Calculated properties

Formula; Method; Remark; Result
orthorhombic CaBr₂ (110) covered by orthorhombic CsS (011); r2SCAN+rVV10; -; "work of separation 0.145 J/m²; shortest distance across 3.57 Å; interface dipole -0.275 eV"
hexagonal MoTe₂ (0001) covered by cubic MgS (100); r2SCAN+rVV10; -; "work of separation 0.302 J/m²; shortest distance across 3.54 Å; interface dipole 0.0465 eV"
trigonal Pr₂O₃ (011̄1) covered by orthorhombic GeSe (100); r2SCAN+rVV10; -; "work of separation 0.631 J/m²; shortest distance across 1.89 Å; interface dipole 1.13 eV"
body-centered tetragonal In (101) covered by hexagonal Ti (0001); r2SCAN+rVV10; -; "work of separation 2.63 J/m²; shortest distance across 2.69 Å; contact potential 0.670 eV"
R-3m LaCuO2(01-12) on Pa-3 PtAs2(100); r2SCAN+rVV10; -; "work of separation 0.874 J/m²; shortest distance across 1.85 Å; interface dipole -2.34 eV"
hexagonal Zr₅Al₃C (101̄0) covered by bcc Li (110), coincidence cell 2; r2SCAN+rVV10; -; "work of separation 1.81 J/m²; shortest distance across 2.71 Å; contact potential -1.41 eV"
rock-salt KH (100) covered by tetragonal TmOI (001); r2SCAN+rVV10; -; "work of separation 0.169 J/m²; shortest distance across 3.92 Å; interface dipole -0.0292 eV"
cubic NaF (100) covered by tetragonal InGaSb₂ (001) [zincblende (100)]; r2SCAN+rVV10; -; "work of separation 0.295 J/m²; shortest distance across 2.08 Å; interface dipole 2.09 eV"
hexagonal MoTe₂ (0001) covered by rhombohedral SrCN₂ (011̄2); r2SCAN+rVV10; -; "work of separation 0.343 J/m²; shortest distance across 3.44 Å; interface dipole -0.339 eV"
Ca (001)/tungsten carbide-structured MoC (101̄1) interface; r2SCAN+rVV10; -; "work of separation 2.32 J/m²; work of adhesion (at most twice the metal's surface energy) 1.10 J/m²; contact angle 0 degrees; spacing 2.22 Å"
Co (0001)/La-terminated X1 oxyorthosilicate-structured La₂SiO₅ (010) interface; r2SCAN+rVV10; this method failed a lab check: a work of adhesion's change between two substrates; "work of separation 1.22 J/m²; work of adhesion (at most twice the metal's surface energy) 1.22 J/m²; contact angle 122 degrees"
tetragonal Hf₂Si (101) covered by hexagonal Ta₂GaC (0001); r2SCAN+rVV10; -; "work of separation 4.11 J/m²; shortest distance across 2.61 Å; contact potential 1.58 eV"
cubic SrO (100) covered by orthorhombic InSbS₃ (001); r2SCAN+rVV10; -; "work of separation 0.297 J/m²; shortest distance across 2.99 Å; interface dipole 0.667 eV"
orthorhombic Au₂O₃ (010) covered by cubic GaN (110); r2SCAN+rVV10; -; "work of separation 2.23 J/m²; shortest distance across 1.47 Å; interface dipole -1.16 eV"
zinc-blende ZnTe (110) covered by cubic CdS (110); r2SCAN+rVV10; -; "work of separation 1.03 J/m²; shortest distance across 2.33 Å; interface dipole 0.0376 eV"
hexagonal BN (0001) covered by rhombohedral RbPrSe₂ (0001); r2SCAN+rVV10; -; "work of separation 0.176 J/m²; shortest distance across 3.36 Å; interface dipole -0.0232 eV"